r2SCAN+rVV10 predicts that ScHf2TiTe2 (space group C2/m) has a V/N of 23.6 Å³ per atom. r2SCAN+rVV10 gives Cs$_2$LiVF$_6$ (space group I4/mmm, no. 139) a V/N of 15.4 Å³ per atom.